## amorphous phase of InGaZnO4 (270 K/ps quench), O atom (bonded to 2 Ga and 1 Zn at 1.88 to 2.09 Å), defect-free quenched configuration #4
r²SCAN with semicore states results
remark: such values missed their lab check; a learned potential made the glass
¹⁷O quadrupole coupling C_Q (eQV_zz/h): -3.87 MHz